Calculated properties

TiN(111) with a full NH adlayer extending the nitrogen sublattice, Br atom (bonded to Hf; accepting an H bond from N; one of 4 alike) of intact adsorbed HfBr4, coverage 1.08 per nm²
functional: RPBE ΔSCF on r²SCAN+rVV10 geometries
remark: its lab check passed, but had no case like this; an idealized termination
Br 3d5/2 BE (vs. E_F, one-point calibration to experiment): 68.24 eV